Crystal & Space group & System & Method & Remark & Result & expt. \\
\hline
LiSrP & P-6m2 & +1.2% biaxial strain in the (11-20) plane & HSE06 & without LO-TO splitting & highest zone-center phonon 426 cm⁻¹ & - \\
CdNaP & F$\bar{4}$3m, no. 216 & - & LC-ωPBE & - & calculated smallest direct gap 5.417 eV & - \\
As$_3$Cd$_3$Ga$_3$S$_2$Se & Cm, no. 8 & - & PBEsol & - & hole mass (harmonic mean over directions) 0.079 m_e & - \\
ordered In$_{0.75}$Al$_{0.25}$As & P3m1, no. 156 & +1.5% equibiaxial strain in (0001) & HSE06 & - & strain normal to the (0001) plane -0.731 % & - \\
Nb2H & C222 & - & PET-OMAD-S (machine-learned potential) & - & formation energy -0.19 eV per atom & - \\
O$_4$SiTi & Pnc2, no. 30 & - & r2SCAN & - & hole mass (harmonic mean over directions) 1.454 m_e & - \\
Al$_4$NiZn$_3$ & P4/mmm, no. 123 & - & BEEF-vdW & - & volume 15.2 Å³ per atom & - \\
CoSb2 & I4/mcm & - & r2SCAN & - & volume 19.1 Å³ per atom & - \\
wolframite-type NiMoO4 & P2/c & -1% biaxial strain in the (001) plane & PBEsol+DMFT & not the ground state & largest lasting moment of a d shell in the paramagnet 1.829 μB; largest instantaneous moment of a d shell 1.881 μB & - \\
Mg$_2$O$_4$Si & P$\bar{3}$m1, no. 164 & -1.2% uniaxial strain parallel to [1$\bar{1}$00] & r2SCAN & - & lowest optical phonon at the zone centre (negative if imaginary) 152.6 cm⁻¹; mean electronic relative permittivity 2.713; long-wavelength refractive index (mean over directions) 1.647 & unstrained Mg2O4Si (olivine): refractive index = 1.651 (at 589 nm, mean index) \\
ordered CdSn$_{0.5}$Si$_{0.5}$P$_2$ & I$\bar{4}$2m, no. 121 & - & r2SCAN+SOC & doubtful & hole mass (harmonic mean over directions) 0.224 m_e & - \\
Cu$_7$V & Fm$\bar{3}$m, no. 225 & - & HISS & - & volume 12.7 Å³ per atom & - \\
BN$_2$Sc & R3m, no. 160 & - & PBEsol & - & formation energy -0.84 eV per atom & - \\
CMo$_2$N$_2$Ti & I4mm, no. 107 & - & PET-OMAD-S (machine-learned potential) & - & formation energy -0.72 eV per atom & - \\
tetragonal PbTiO3 & P4mm & +4.5% biaxial strain in the (110) plane & SCAN+rVV10 & - & energy relative to the unstrained cell 29.44 meV/atom; mean in-plane stress, positive in tension 8.174 GPa & - \\
MgS$_2$Sr & P4/mmm, no. 123 & with the lattice vectors of CaMgS$_2$ & HSE06+BSE & - & refractive index at 589 nm with excitons 2.526 & - \\